Computed values

PET-OMat-S (machine-learned potential) run on YVAs4 (#31) finished: cell volume per atom = 18.9 Å3/atom
PBE run on InAlO3 (#155) finished: cell volume per atom = 10.9 Å3/atom
PBEsol run on Mn2Fe2Co10NiPd (#139) finished: cell volume per atom = 10.7 Å3/atom
PBE+D3(BJ) run on ordered Zn0.5Cd0.5Se (#115) finished: cell volume per atom = 25.3 Å3/atom
PBE run on CsRbPtCl3Br3 (R3m) finished: cell volume per atom = 33.9 Å3/atom
PBEsol run on anti-CdI2-type Ti2O (#164) finished: cell volume per atom = 11.9 Å3/atom
LDA run on ordered Sr0.5Ca0.5Zr0.5Ti0.5O3 (#82) finished: cell volume per atom = 12.0 Å3/atom
r2SCAN run on LaSc2GaO6 (#146) finished: cell volume per atom = 12.0 Å3/atom
PBEsol run on TiGaO3 (#161) finished: cell volume per atom = 10.2 Å3/atom
SevenNet-0+D3(BJ) (machine-learned potential) run on Ta5NbO15 (#1) finished: cell volume per atom = 13.1 Å3/atom
r2SCAN run on ordered In0.5Ga0.5P0.5As0.5 (#156) finished: cell volume per atom = 24.2 Å3/atom
GFN1-xTB (tight binding) run on SnSi7 (Cmm2) finished: cell volume per atom = 24.3 Å3/atom
PBEsol run on ordered ScAl0.5Ga0.5O3 (#146) finished: cell volume per atom = 10.4 Å3/atom
MACE-MPA-0 (machine-learned potential) run on SnGe2O6 (#5) finished: cell volume per atom = 15.7 Å3/atom
PBE run on Mg2TiGeO6 (#146) finished: cell volume per atom = 10.5 Å3/atom
PBEsol run on ordered Si0.75Ge0.25 (#115) finished: cell volume per atom = 20.8 Å3/atom